Simulation summary

BEEF-vdW predicts that Ba4Zn3Al (space group Pmm2) (+1.5% shear strain between [100] and [001]) has a calculated band gap of 0.00 eV.